Computed values

Formula & Symmetry & System & Method & Remark & Result & lab value \\
\hline
ordered WS1.5Te0.5 & No. 12 & two-dimensional (2D) nanosheet, thickness 1 layer & rev-vdW-DF2 & doubtful & electron affinity 4.43 eV & - \\
ordered AgGaS0.5Se1.5 & No. 5 & - & PET-OMat-S (machine-learned potential) & - & formation energy -0.47 eV per atom & - \\
copper aluminum disulfide & No. 115 & Zn-for-Cu substitution (Zn(Cu)), 1 in every 16 substituted & WC & doubtful: it includes the strain energy of another functional's geometry & substitution energy 0.99 eV & - \\
Ti4In & - & (010) film, about 8 Å thick ({001} on the underlying tetragonal axes), with Tl for the outermost In & hybrid DFT (HSE06) & - & magnetic moment 0.55 μB per atom & - \\
SrMg6Ge2 & No. 123 & Bi-for-Ge substitution (Bi(Ge)), 1 in every 8 substituted & DFT (PBEsol) & - & density of states within about 0.4 eV of the Fermi level 0.360 states/eV per atom & - \\
CaTi2WO8 & No. 12 & (100) face, 3.5 Å thick film & MGGAC & - & ionization energy 5.70 eV & - \\
Ti4SnC2Se & No. 187 & (11-20) face, 6.4 Å thick film & hybrid DFT (HSE06) & doubtful: it includes the strain energy of another functional's geometry & surface energy 2.11 J/m² & - \\
NbPt2Pd6 & C2/m & (001) surface, 11.8 Å film & SCAN+rVV10 & - & density of states within about 0.2 eV of the Fermi level 0.943 states/eV per atom & - \\
chalcopyrite CuGaSe2 & I-42d & W substituting for Ga, 1 in 8 & DFT (r2SCAN) & - & net spin moment of the cell 1 μB; largest spin moment on one atom 0.655 μB & - \\
Cu2O & Cmcm & - & HSE12s & - & computed band gap 2.26 eV & Cu2O (Pn-3m): band gap = 2.02 eV \\
NaMgIrH6 & F-43m & neutral Na-on-Mg antisite, 36-atom cell, from the pure elements & DFT (LDA) & doubtful: it includes the strain energy of another functional's geometry & formation energy 2.32 eV & - \\
ordered Mg0.375Zn0.625S0.625Te0.375 & No. 156 & Sb-for-S substitution (Sb(S)) (site 5 of 5), 1 in every 15 substituted & mBEEF & doubtful: it includes the strain energy of another functional's geometry & substitution energy 2.50 eV & - \\